VRh3 (Pm-3m), +2.4% uniaxial strain along [001], other dimensions held by PET-MAD-S 1.6 (machine-learned potential) => E_strained − E_unstrained 8.961 meV atom⁻¹, uniaxial stress (+ tensile, − compressive) 8.739 GPa
cubic double perovskite strontium aluminum tantalate by WC => formation energy -3.16 eV/atom
tetragonal BaPRu2Si (I4mm, tetragonal) by AM05 => electronic density of states near the Fermi level (within about 0.2 eV) 0.404 states/eV per atom
tetragonal Ag2AsN4P (I-4, tetragonal) by hybrid DFT (HSE06) (remark: doubtful) => hole effective mass (harmonic mean over directions) 1.347 m0